Crystal & Symmetry & Case & Theory & Remark & Isotropic ²⁹Si hyperfine coupling a [MHz] & Axial ²⁹Si hyperfine coupling b (A∥ = a + 2b) [MHz] \\
\hline
diamond cubic Si & Fd-3m & Re on Si's site, charge +1, spin 1, about Td symmetry, nucleus: Si with 4 Si at 2.35 to 2.36 Å, 4.54 Å from the atom with the most spin, mean of 12 alike & r²SCAN on HSE06 geometries & the isotropic part lacks core polarization & 1.12 & -0.25 \\
quartz (SiO₂) & P3₂21, #154 & silicon-site niobium, charge -1, spin 1, about C2 symmetry, nucleus: Si with 4 O at 1.58 to 1.63 Å, 3.2 Å from the atom with the most spin, mean of 2 alike & DD-PBE0 on HSE06 geometries & the isotropic part lacks core polarization & -8.54 & -0.73 \\
4H-SiC & - & defect pair of carbon-site nitrogen and a nitrogen interstitial, 4H polytype, charge +1, spin 1/2, on the quasi-cubic site of C, about Cs symmetry, nucleus: Si with 2 N at 1.67 to 1.85 Å and 2 C at 1.86 Å, 2.45 Å from the atom with the most spin & PBEsol on HSE06 geometries & the isotropic part lacks core polarization & -108 & -3.11 \\
Si2N2O & Cmc21 & vacancy of O next to a vacancy of Si, charge -1, spin 1/2, about C1 symmetry, nucleus: Si with 3 N at 1.63 to 1.78 Å and 1 O at 1.67 Å, 4.45 Å from the atom with the most spin & PBEsol on HSE06 geometries & the isotropic part lacks core polarization & -14.8 & -1.82 \\
zinc-blende SiGe & F-43m, #216 & hydrogen interstitial, an ordered alloy, charge 0, spin 1/2, about C3v symmetry, nucleus: Si with 4 Ge at 2.40 to 2.41 Å and 1 H at 2.54 Å, 5.92 Å from the atom with the most spin, mean of 3 alike & r²SCAN on HSE06 geometries & this charge is never the stable one; probably depends on the cell's size; sensitive to the k-mesh; the isotropic part lacks core polarization & -3.18 & -2.33 \\
β-Si₃N₄ & P6₃/m, #176 & defect pair of nitrogen-site carbon and a nitrogen-site vacancy, charge +1, spin 1/2, on the N site with 3 Si at a mean 1.74 Å and the N site with 3 Si at a mean 1.74 Å, about C1 symmetry, nucleus: Si with 3 N at 1.73 to 1.75 Å and 1 C at 1.85 Å, 1.85 Å from the atom with the most spin & PBEsol on HSE06 geometries & this charge is never the stable one; the isotropic part lacks core polarization & 28.4 & -0.89 \\